Computed values

At the DD-PBE0 on HSE06 geometries level, a tungsten–tin defect pair (W_Hf–Sn_Hf) in monoclinic hafnium(IV) oxide (charge -2, spin 1, about C1 symmetry, nucleus: O with 2 Hf at 2.05 to 2.09 Å and 1 W at 2.08 Å, 2.08 Å from the atom with the most spin) shows a ¹⁷O A_iso of 2.23 MHz, an anisotropic ¹⁷O hyperfine coupling constant b (A∥ = a + 2b) of -2.76 MHz, a quadrupolar coupling constant χ of oxygen-17 of -3.01 MHz and a ∫(ρ↑ − ρ↓) dV over the atom's Voronoi cell of 0.081 electrons. At the ωB97X-D3(BJ) level, the transition state for the gas-phase protolysis reaction WO2Cl2 + CH3SH → WO2(CH3S)Cl + HCl (singlet path) shows an imaginary frequency magnitude of 303 cm^-1 and a Hirshfeld fragment charge (first reactant) of -0.14 e. According to PBEsol on HSE06 geometries, antimony replacing gallium in beta-gallium sesquioxide (C2/m) (charge +1, spin 1/2, on the Ga site with 6 O at a mean 2.00 Å, about Cs symmetry, nucleus: O with 2 Ga at 1.86 to 1.99 Å and 1 Sb at 2.05 Å, 2.05 Å from the atom with the most spin, mean of 2 alike) (remark: this charge is never the stable one) has a ¹⁷O A_iso of -91.8 MHz, an anisotropic ¹⁷O hyperfine coupling constant b (A∥ = a + 2b) of -13.4 MHz, a quadrupolar coupling constant χ of oxygen-17 of 5.57 MHz and a ∫(ρ↑ − ρ↓) dV over the atom's Voronoi cell of 0.090 electrons. At the DD-PBE0 on HSE06 geometries level, N on O's site next to Sc on Zr's site in monoclinic ZrO2 (P21/c) (charge +1, spin 1/2, on the O site with 3 Zr at a mean 2.09 Å, about C1 symmetry, nucleus: Zr with 7 O at 2.08 to 2.28 Å, 3.14 Å from the atom with the most spin) shows a CQ(⁹¹Zr) of -44.7 MHz and a ∫(ρ↑ − ρ↓) dV over the atom's Voronoi cell of 0.008 electrons. At the ωB97M-V/SMD//B3LYP-D4 with no outer waters level, the [Sn(C2HO4)(H2O)3]⁺ cation in water (roughly square pyramidal, singlet, ligand bound by 2 carboxyl O, protonated at carboxyl O; ligand, in any protonation state: oxalate) shows an intrinsic atomic orbital partial charge on tin of 1.22 e, a total IAO charge on the oxalate ligand of -0.63 e, a mean IAO fragment charge per aquo ligand of 0.14 e and an intrinsic atomic orbital (IAO) charge of the most positive hydrogen of 0.447 e. At the DFT-r2SCAN level, polar orthorhombic (Pca21) Hf0.75Zr0.25O2 with Mg on 3.12% of the cation sites and compensating vacancies on 1.56% of the O sites (stress-free, one quasi-random Hf23Zr8MgO63 cell) (remark: not checked against measurements) shows a K_VRH of 210 GPa and a Hill-averaged shear modulus of 108 GPa. At the rev-vdW-DF2 level, the reaction Ir(Me-amd)(CO)2* → Ir(CO)2* + Me-amd* on Ir(111) precovered with 15.5 Zn per nm² (1.61 nm² cell, Me-amd: N,N'-dimethylacetamidinate) (remark: DFT didn't follow the whole path) shows a r(Ir···N) of the scissile bond in the transition structure of 2.20 angstrom, an imaginary frequency of the transition state (magnitude, rigid slab) of 102 cm^-1, a Bader charge on the adsorbate in the transition state (net) of -0.54 e and a ΔE_ZPE‡ for the forward reaction of -0.02 eV. According to RPBE//rev-vdW-DF2, the net reaction MoF5 (gas) + 5/3 NH3 (gas) ⟶ MoN (solid) + 1/3 N2 (gas) + 5 HF (gas) (remark: this method missed its lab check, putting depositions too far uphill) has an electronic contribution to the reaction energy of 1.57 eV, a reaction Gibbs energy at 200 °C with all gaseous species at partial pressures of 1 bar of -0.06 eV, a reaction Gibbs energy at 300 °C with all gaseous species at partial pressures of 1 bar of -0.35 eV and a reaction Gibbs energy at 400 °C with all gaseous species at partial pressures of 1 bar of -0.66 eV.